Calculated properties

According to r2SCAN, GePt2SiTi2 [No. 115] has an elastic-constant Debye temperature TD of 357.4 K.
At the PBEsol level, CaMg2N2 [No. 164] shows an elastic-constant Debye temperature TD of 714.5 K.
According to GFN1-xTB (tight binding), AlAs4Ga4P [No. 8] has an elastic-constant Debye temperature TD of 298.0 K.
According to PBEsol, FNa2S2Y [No. 65] has an elastic-constant Debye temperature TD of 373.9 K.
At the SevenNet-0 (machine-learned potential) level, Al3As4Ga [No. 25] shows an elastic-constant Debye temperature TD of 330.8 K.
At the PBEsol level, CoHfSi [No. 216] shows an elastic-constant Debye temperature TD of 308.6 K.
According to MACE-MPA-0+D3(BJ) (machine-learned potential), AlAs2Ga2Sb [No. 44] has an elastic-constant Debye temperature TD of 278.8 K.
According to PBE, wurtzite InP has an elastic-constant Debye temperature TD of 288.0 K. Measurements on InP (F-43m) find a Debye temperature of 425 K.